Simulation summary

Sr2TaO4 (I4/mmm, No. 139), (100) surface, 8.0 Å film by r2SCAN+D3(BJ)-ATM => WF 2.8 eV
Pt3Pd2Cu (P-3m1, No. 164), (10-10) surface, 7.1 Å film by r2SCAN => mean nearest-neighbor separation 2.641 Å, z_max − z_min of the slab's atomic positions 6.072 Å, shortest interatomic contact 2.563 Å
Hf3Te2 (I4/mmm, No. 139), Au atom occupying a Hf lattice site (Au_Hf) (13-fold site), 1 in 15 by mBEEF => N(E) within ~0.4 eV of EF 0.510 states/eV per atom
L10 NbIr, Zr atom occupying a Nb lattice site (Zr_Nb), 1 in 16 by r2SCAN => substitutional energy -0.4 eV
MgSn2 (P-62m, No. 189) by r2SCAN => N(E) within ~0.4 eV of EF 0.470 states/eV per atom
NiO (R-3m), Mn substituting for Ni, 1 in 14 by PBEsol => substitutional energy -1.4 eV
2H-BaNiO3 (P63/mmc), Al substituting for Ni, 1 in 6 by OFR2 => total magnetization of the cell 0.999 μ_B, maximum site-projected spin moment 0.076 μ_B
SrHfP2 (R3m, No. 160), (11-20) surface, 11.5 Å film by HSE06 => calculated band gap 0.4 eV
SnPt4Se10 (P-3m1, No. 164), neutral Se-on-Pt antisite defect (Se_Pt) (site 2 of 2), 45-atom cell by HSE12s => N(E) within ~0.4 eV of EF 0.085 states/eV per atom
FeCo5 (P-62m, No. 189), (10-10) surface, 7.4 Å film by r2SCAN => N(E) within ~0.2 eV of EF 0.824 states/eV per atom, degree of spin polarisation around EF -72.76 %, maximum site-projected spin moment 2.751 μ_B
Na2CdSnO4 (P2/m), neutral Na interstitial, 32-atom cell by r2SCAN => maximum change in position of a host atom 0.579 Å
Ag7Cu2 (R-3), (0001) surface, 13.6 Å film by r2SCAN => N(E) within ~0.2 eV of EF 0.295 states/eV per atom
Sc3InGa4O12 (C2/m, No. 12) by r2SCAN+D3(BJ) => calculated band gap 3.3 eV
RhCo2NiAl4 (R-3m, No. 166), Pb atom occupying an Al lattice site (Pb_Al) (8-fold site), 25% Pb by PBEsol => N(E) within ~0.4 eV of EF 0.612 states/eV per atom, total magnetization of the cell 0.000 μ_B, maximum site-projected spin moment 0.000 μ_B, degree of spin polarisation around EF -11.35 %
Ag4TeO4S (P213, No. 198) by rev-vdW-DF2 => calculated largest energy gap near the Fermi level 0.933 eV, calculated ε(lowest unoccupied) − ε(highest occupied) 0.933 eV
Mg2SeI2 (R-3m, No. 166), ultrathin sheet, 2 layers by LDA => calculated band gap 2.5 eV